Simulation summary

formula, symmetry, case, theory, remark, atomic spin population (Voronoi partitioning) [electrons]
monoclinic HfO2, -, "pair made of fluorine incorporated on the oxygen sublattice and strontium incorporated on the hafnium sublattice (FO–SrHf), charge 0, spin 1/2, on the O site with 3 Hf at a mean 2.08 Å, about C1 symmetry, nucleus: Sr with 1 F at 2.30 Å and 6 O at 2.31 to 2.47 Å, part of the defect, 2.37 Å from the atom with the most spin", PBEsol on HSE06 geometries, this charge is never the stable one, 0.019
4H-SiC, P63mc, "pair made of fluorine incorporated on the carbon sublattice and germanium incorporated on the silicon sublattice (FC–GeSi), 4H polytype, charge 0, spin 1/2, on the hexagonal site of Si and the quasi-cubic site of C, about C1 symmetry, nucleus: Si with 4 C at 1.86 to 1.89 Å, 3.33 Å from the atom with the most spin", DD-PBE0 on HSE06 geometries, -, 0.019
c-Si, -, "pair made of substitutional germanium and substitutional selenium (GeSi–SeSi), charge +1, spin 1/2, about C3v symmetry, nucleus: Si with 4 Si at 2.35 to 2.36 Å, 7.93 Å from the atom with the most spin, mean of 3 alike", r²SCAN on HSE06 geometries, probably depends on the cell's size, 0.009